Q: What does HSE give for tetragonal Zn2Cu (space group P4/nmm)?
A: The mean atomic volume is 13.8 Å^3/atom.

Q: What does GGA-PBEsol give for NiRu3 (space group C2/m)?
A: The mean atomic volume is 12.7 Å^3/atom.

Task: estimate the r2SCAN+D3(BJ) result for rhombohedral BSe (space group R-3m) (-0.8% equibiaxial strain in (0001)) (remark: doubtful: the cell may not be fully relaxed).
Answer: c-axis lattice thermal conductivity at room temperature 3.819 W m-1 K-1

Q: What does HSE give for Ni2Sn3 (space group P-3m1)?
A: The computed energy band gap is 0.00 eV.

Q: What does GGA-PBEsol give for rhombohedral Mg2AuN (space group R3m)?
A: The heat of formation is -0.61 eV per atom.

Q: What does r2SCAN+rVV10 give for tetragonal Sr2HfS4 (space group I4/mmm)?
A: The strong-absorption onset (α = 10 μm⁻¹) is 2.479 eV, the spectral reflectance at 589 nm is 24.65 %, the real refractive index (589 nm) is 2.967, the optical constant k at λ = 589 nm is 0.119, the real refractive index (193 nm) is 2.132 and the optical constant k at λ = 193 nm is 1.367.

Task: estimate the MACE-MPA-0 (machine-learned potential) result for monoclinic LaAlSeS (space group Pm).
Answer: heat of formation -1.39 eV per atom

Q: What does MACE-MPA-0 (machine-learned potential) give for hexagonal LaNi2Al3 (space group P6/mmm)?
A: The C44 is 66.58 GPa, the isotropic Poisson ratio (VRH) is 0.263, the polycrystalline longitudinal sound velocity is 5.575 km s⁻¹, the vt (polycrystal) is 3.160 km s⁻¹ and the elastic Debye temperature θD is 406.4 K.